## SnGe3Te8 (space group P-4)
MVS results
hole mass (harmonic mean over directions): 0.336 m_e

## Ga$_{3}$Al$_{3}$InP$_{4}$Sb$_{3}$ (space group Cm), (001)-plane biaxial strain: -3%
HSE06 results
volume: 24 Å³ per atom